the reaction SiHOCH(CH2N(CH3)2)(CH3)* → SiOCH(CH2N(CH3)2)(CH3)* + H* on Ni-terminated δ-Ni2Si(100) (axes b < a < c) was studied in rev-vdW-DF2 (remark: this method missed its lab check; no saddle, as the path falls straight to the products), where its energy of the proposed path's top above the adsorbed reactant equals 0.25 eV. Within r2SCAN+rVV10//rev-vdW-DF2, AlHF* -> AlF* + H* on γ-TiAl(110) with Al termination (remark: the same calculation in rev-vdW-DF2 missed its lab check; no saddle was found on the path; the slab's lower magnetic state isn't used) is found to have an energy of the proposed path's top above the adsorbed reactant of 0.21 eV.